Q: What does PBE0-D3(BJ)//ωB97X-D3(BJ) give for the gas-phase dissociation SnHMe3 → SnHMe2 + CH3 (remark: not checked against measurements)?
A: The bond strength (BDE, 0 K) is 2.87 eV.

Q: What does PBEsol give for an unsupported nanowire of diameter 0.45 nm with its axis along [100], made of cubic CoAl (Pm-3m) (4 atoms per unit cell, composition Al<sub>2</sub>Co<sub>2</sub>) (remark: not checked against measurements)?
A: The formation energy per atom relative to the parent bulk crystal at 0 K is 1.836 eV atom⁻¹ and the excess energy normalized by the nominal surface area at 0 K is 2.94 J/m2.

Task: estimate the PBEsol result for beta-LiAl.
Answer: lattice parameter a 6.3186 Å
Experiment gives LiAl (Fd-3m) a = 6.37 Å (NaTl type, 300 K).

Task: estimate the r2SCAN ΔSCF on r2SCAN+rVV10 geometries result for a C atom (in C2H6N; bonded to 3 H and N; one of 2 alike) of the adsorbed product of the step SiMe3(NMe2) → SiMe3* + NMe2* on adsorbate-free Cu(111) (surface coverage 1.14 nm⁻²) (remark: not checked against measurements; the product may have lower forms).
Answer: C 1s BE shift from C attached to 3 H and one N in TMSDMA vapor, after addition of the adsorbate-free substrate's work function -1.38 eV, initial-state contribution to ΔE<sub>B</sub>(C 1s), referred to the vacuum level by adding the adsorbate-free slab's work function, relative to the C site with one N and 3 H neighbors in (CH3)3SiN(CH3)2(g) 1.11 eV and final-state contribution to the C 1s core-level shift relative to C bonded to 3 H and N in gas-phase SiMe3(NMe2) (work function of the adsorbate-free surface added) -2.49 eV

Task: estimate the r²SCAN result for an O atom (bonded to 3 In and 1 Zn; 3.89 Å from the defect) at interstitial H (charge -1; as a hydroxyl; nearest metals In at 2.3 Å, Zn at 2.3 Å, In at 2.4 Å, In at 2.5 Å and In at 2.9 Å) in amorphous In-Zn-O with In:Zn = 2:1 (remark: not checked against measurements; a learned potential made the glass; it may ionize in a larger cell; metals trap two of the electrons, and in HSE06 such forms are almost never as stable as charge +1; includes a lasting rearrangement of the glass; without the cell's charged background, about 0.2 eV higher per unit of positive charge; with the core hole its sign may differ).
Answer: initial-state O 1s core-level binding energy shift relative to the O average in the defect-free film -0.70 eV and initial-state oxygen 1s core-electron binding energy minus that of the same atom without the defect -0.66 eV

Task: estimate the r2SCAN+rVV10 on rescaled rev-vdW-DF2 geometries result for a single Sn-for-Ta substitution 3.3 Å under the terminating Si plane of TaSi<sub>2</sub>(10-12) (remark: the same calculation in rev-vdW-DF2 missed its lab check on pure metals; metastable, as a structure with a displaced host atom lies lower).
Answer: E<sub>f</sub>(Sn_Ta) with μ_Sn from solid α-Sn and μ_Ta from solid Ta 4.64 eV

Q: What does r2SCAN+rVV10 give for La-substituted polar orthorhombic HfO<sub>2</sub> with La on 6.25% of cation sites and 1.56% of the O sites vacant to compensate it ((001) film with ε<sub>xx</sub> = ε<sub>yy</sub> = -3% in the film plane, one quasirandom Hf<sub>30</sub>La<sub>2</sub>O<sub>63</sub> supercell, monodomain, index 1 for the long axis, index 3 for the polarization direction relative to fluorite)?
A: The clamped-ion elastic stiffness constant c33 is 458 GPa.

Q: What does RPBE//rev-vdW-DF2 give for the elementary step SiCl<sub>2</sub>OC(CH<sub>3</sub>)(CHC(CH<sub>3</sub>)(O))* → SiClOC(CH<sub>3</sub>)(CHC(CH<sub>3</sub>)(O))* + Cl* over the Co/Si-terminated CoSi(100) slab (remark: the top lies below the separated reactants or products)?
A: The forward activation barrier from the adsorbed reactant is 0.39 eV.